According to DFT-LDA, the (010) surface of Ga2Ge2O7 (space group P21/c) (4.9 Å film) (remark: doubtful: it includes the strain energy of another functional's geometry) has a surface energy σ of 0.99 J m⁻².
According to AM05, La2ZnVO6 (space group R-3) has a max. atomic spin moment m_s of 0.904 Bohr magnetons.
According to HSE, Cs2PdH2 (space group Pnnm) has a V/N of 33.5 Å³/atom.
According to EAM (force field), a (1 0 0)-oriented surface of W5Ag (space group Cmmm) (9.1 Å film) has a surface energy σ of 2.04 J m⁻².
At the PET-OMat-S+D3(BJ) (machine-learned potential) level, Cs2Rb2AgAuP2 (space group C2) shows a Voigt–Reuss–Hill shear modulus of 7.04 GPa, an E_Hill of 18.94 GPa, a highest phonon frequency at q = 0 for the cell used in the calculation of 294.2 cm-1, a ΔE_mix vs. Ama2 CsRbAuP and Ama2 CsRbAgP of -2.367 meV per atom, a Voigt-Reuss-Hill Poisson ratio ν_VRH of 0.344 and a polycrystalline longitudinal sound velocity of 2.393 km/s.
At the GGA-PBEsol level, substitutional nitrogen on the silicon site (site 2 of 4) in SnSi2 (space group P2/m) (1 in 16) (remark: doubtful: the moment doesn't fit the electron count, so bands are partly filled on this k-mesh) shows a calculated gap between the highest occupied and lowest unoccupied levels of 0.000 eV.
At the r²SCAN level, a (1 1 0)-oriented surface of ordered Hf1.5Zr0.5Co (space group Pmc21) (11.4 Å film) shows a calculated E_g of 0.00 eV.
According to MS1, Hf substituting for La in La2Cu2O5 (space group P42/m) (1 in 8) has a D(E) averaged from about 0.4 eV below to about 0.4 eV above E_F of 0.345 states/eV per atom.
At the PET-OMat-S (machine-learned potential) level, a (0 0 1)-oriented surface of SrP2 (space group P21/c) (5.9 Å film) shows a surface energy σ of 0.47 J m⁻².
At the HSE level, substitutional manganese on the gallium site in chalcopyrite CuGaTe2 (space group I-42d) (1 in 10) (remark: doubtful: it includes the strain energy of another functional's geometry) shows a substitution energy E_sub of 0.21 eV.
At the HSE level, neutral palladium on the scandium site in Sc2Pd8Te (space group P4/mmm) (33-atom cell) shows a D(E) averaged from about 0.4 eV below to about 0.4 eV above E_F of 0.315 states/eV per atom.
At the B1WC level, CuMgP2O7 (space group C2/c) shows a max. atomic spin moment m_s of 0.757 Bohr magnetons.
According to AM05, substitutional niobium on the nickel site in Ni2In3 (space group P-3m1) (1 in 12) has a D(E) averaged from about 0.4 eV below to about 0.4 eV above E_F of 0.450 states/eV per atom.
At the rev-vdW-DF2 level, a sheet of BiSF (space group P3m1) (1 layer) (remark: doubtful) shows an ionization potential (IP) of 7.22 eV.
According to r²SCAN, the (110) surface of Ru2Ir3Zn (space group P4/mmm) (11.5 Å film) has an electron work function of 5.18 eV.
At the PBEsol+D3(BJ) level, Mg6BiSbN (space group F-43m) shows a D(E) averaged from about 0.4 eV below to about 0.4 eV above E_F of 0.389 states/eV per atom.